{"compound": "zinc-blende boron monophosphide", "space_group": "F4̄3m", "method": "GGA-PBEsol", "lattice constant a [Å]": 4.521, "D_calc [g/cm³]": 3.003, "average nearest-neighbour interatomic distance [Å]": 1.958, "mean P–neighbor distance (4 nearest neighbors) [Å]": 1.958, "measured": "a = 4.54 Å (cubic), density = 2.97 g/cm³ (cubic)"}